Simulation summary

Crystal	Space group	Method	Remark	Result
Au8Ag3In2	Cmmm	PBEsol	without LO-TO splitting	top zone-centre optical mode 169 cm^-1
CuIn	P4/mmm	BEEF-vdW	-	density of states N(E) averaged over approximately EF ± 0.4 eV 0.359 states/eV per atom